Within DFT (r2SCAN), ScNi2Cu (No. 123) is found to have a mean Bader basin volume V_Bader of Sc of 9.4 Å³, a mean Bader basin volume V_Bader of Ni of 14.0 Å³ and a mean Bader basin volume V_Bader of Cu of 13.5 Å³.
Y8Sb3Te4S (No. 166) was studied in r²SCAN+rVV10, where its mean Bader basin volume V_Bader of Y equals 16.9 Å³, its mean Bader basin volume V_Bader of Sb equals 40.6 Å³, its mean Bader basin volume V_Bader of Te equals 41.2 Å³ and its mean Bader basin volume V_Bader of S equals 30.1 Å³.
Within r²SCAN+rVV10, TaSe4Cl6 (No. 2) is found to have a mean Bader basin volume V_Bader of Ta of 10.8 Å³, a mean Bader basin volume V_Bader of Se of 28.6 Å³ and a mean Bader basin volume V_Bader of Cl of 29.7 Å³.
TlRa2BiO6 (I4/m) was studied in DFT (r2SCAN), where its mean Bader basin volume V_Bader of Tl equals 14.8 Å³, its mean Bader basin volume V_Bader of Ra equals 26.1 Å³, its mean Bader basin volume V_Bader of Bi equals 12.4 Å³ and its mean Bader basin volume V_Bader of O equals 14.1 Å³.
Tl3Cd2I7 (Pbam) was studied in r²SCAN+rVV10, where its mean Bader basin volume V_Bader of Tl equals 32.0 Å³, its mean Bader basin volume V_Bader of Cd equals 21.4 Å³ and its mean Bader basin volume V_Bader of I equals 45.2 Å³.
Within DFT (r2SCAN), TaNi4Au (F-43m) is found to have a mean Bader basin volume V_Bader of Ta of 13.0 Å³, a mean Bader basin volume V_Bader of Ni of 10.9 Å³ and a mean Bader basin volume V_Bader of Au of 17.7 Å³.
Mg2Pd3As2 (No. 12) was studied in DFT (r2SCAN), where its mean Bader basin volume V_Bader of Mg equals 6.1 Å³, its mean Bader basin volume V_Bader of Pd equals 20.6 Å³ and its mean Bader basin volume V_Bader of As equals 22.4 Å³.
Tl3IBr4 (No. 59) was studied in r²SCAN+rVV10, where its mean Bader basin volume V_Bader of Tl equals 34.0 Å³, its mean Bader basin volume V_Bader of I equals 43.3 Å³ and its mean Bader basin volume V_Bader of Br equals 39.2 Å³.
Within r²SCAN+rVV10, C14H11Cl2N (P21) is found to have a mean Bader basin volume V_Bader of C of 10.1 Å³, a mean Bader basin volume V_Bader of H of 6.4 Å³, a mean Bader basin volume V_Bader of N of 15.2 Å³ and a mean Bader basin volume V_Bader of Cl of 29.9 Å³.
NiGaSn (No. 216) was studied in DFT (r2SCAN), where its mean Bader basin volume V_Bader of Ni equals 14.8 Å³, its mean Bader basin volume V_Bader of Ga equals 16.1 Å³ and its mean Bader basin volume V_Bader of Sn equals 20.8 Å³.
Within DFT (r2SCAN), Sc4C2BiAs (No. 187) is found to have a mean Bader basin volume V_Bader of Sc of 10.6 Å³, a mean Bader basin volume V_Bader of C of 18.8 Å³, a mean Bader basin volume V_Bader of Bi of 34.5 Å³ and a mean Bader basin volume V_Bader of As of 26.8 Å³.
Within r²SCAN+rVV10, Na3UGe2Te6 (C2/m) is found to have a mean Bader basin volume V_Bader of Na of 10.2 Å³, a mean Bader basin volume V_Bader of U of 22.0 Å³, a mean Bader basin volume V_Bader of Ge of 20.1 Å³ and a mean Bader basin volume V_Bader of Te of 44.3 Å³.
Within r²SCAN+rVV10, Gd(NO3)3·6H2O (No. 2) is found to have a mean Bader basin volume V_Bader of N of 5.7 Å³, a mean Bader basin volume V_Bader of H of 1.8 Å³, a mean Bader basin volume V_Bader of Gd of 13.7 Å³ and a mean Bader basin volume V_Bader of O of 15.8 Å³.
Within DFT (r2SCAN), Zn5In (No. 65) is found to have a mean Bader basin volume V_Bader of Zn of 15.5 Å³ and a mean Bader basin volume V_Bader of In of 20.2 Å³.
Ba3Sr2CaO6 (No. 12) was studied in DFT (r2SCAN), where its mean Bader basin volume V_Bader of Ba equals 23.7 Å³, its mean Bader basin volume V_Bader of Sr equals 17.3 Å³, its mean Bader basin volume V_Bader of Ca equals 12.9 Å³ and its mean Bader basin volume V_Bader of O equals 17.3 Å³.
Within DFT (r2SCAN), Zn3Se2S (No. 9) is found to have a mean Bader basin volume V_Bader of Zn of 14.1 Å³, a mean Bader basin volume V_Bader of Se of 30.3 Å³ and a mean Bader basin volume V_Bader of S of 26.8 Å³.